{"compound": "Hf1 Se2 Te4 Zr2", "space_group": "Cm, monoclinic", "system": "2D sheet, 1 layer", "method": "HSE06+D3(BJ)", "ionization potential [eV]": 5.0}
{"compound": "BeZnSn2As4", "space_group": "I-4", "system": "(100) surface, 11.4 Å film", "method": "GGA-PBEsol", "surface energy [J/m²]": 0.8}
{"compound": "Au1 Ba2 Mg1", "space_group": "R3m, rhombohedral", "method": "HSE06", "calculated band gap [eV]": 0.0}
{"compound": "Mo1 S6 Te4 W4", "space_group": "Cm, monoclinic", "method": "HSE06+D3(BJ)", "calculated smallest direct gap [eV]": 1.712, "hole mass (harmonic mean over directions) [m_e]": 0.922}
{"compound": "(110) ordered Cd0.5Zn0.5S surface", "space_group": "Pmn21, orthorhombic", "system": "3.4 Å film", "method": "rev-vdW-DF2", "electron affinity [eV]": 3.6}
{"compound": "Co1 Cu4 Pt5", "space_group": "P4/mmm, tetragonal", "method": "GGA-PBEsol", "volume [Å³ per atom]": 13}
{"compound": "(11-20) B1 Ga1 N2 surface", "space_group": "P3m1, trigonal", "system": "7.2 Å film", "method": "GGA-PBEsol", "calculated band gap [eV]": 2.1}
{"compound": "Mg3Pb5S7Se", "space_group": "Cm", "system": "neutral Se-on-Pb antisite (site 2 of 5), 48-atom cell, from the pure elements", "method": "r²SCAN", "formation energy [eV]": 2.3}
{"compound": "Mg1 O1", "space_group": "Ibam, orthorhombic", "system": "oxygen-site nitrogen (site 1 of 3), 1 in 24", "method": "DD-RSH-CAM", "remark": "doubtful", "calculated widest gap near the Fermi level [eV]": 5.330, "experiment": "undoped Mg1 O1 (phase not stated): band gap = 7.8 eV (bulk value, approximate)"}
{"compound": "Se1 Te1 W1", "space_group": "C2/m, monoclinic", "system": "2D sheet, 2 layers", "method": "rev-vdW-DF2", "density of states within about 0.2 eV of the Fermi level [states/eV per atom]": 0.269}
{"compound": "(001) Te4 Zr5 surface", "space_group": "I4/m, tetragonal", "system": "7.6 Å film", "method": "HSE06", "calculated band gap [eV]": 0.0}
{"compound": "Sn4Si9C", "space_group": "Cm", "method": "HSE06", "volume [Å³ per atom]": 22}
{"compound": "VSn3S8", "space_group": "R-3m", "method": "AM05", "density of states within about 0.4 eV of the Fermi level [states/eV per atom]": 0.429, "spin polarisation near the Fermi level [%]": 57.99, "largest spin moment on one atom [μB]": 0.908}
{"compound": "Ag2 In1 Mg1", "space_group": "Fm-3m, cubic", "method": "GGA-PBEsol", "formation energy [eV per atom]": -0.2}
{"compound": "Ga", "system": "(010) thin film, about 12 Å thick, with In for the outermost Ga", "method": "GGA-PBEsol", "remark": "doubtful", "work function [eV]": 4.0}
{"compound": "(100) orthorhombic LaYO3 surface", "system": "12.1 Å film", "method": "LDA", "calculated smallest direct gap [eV]": 3.232}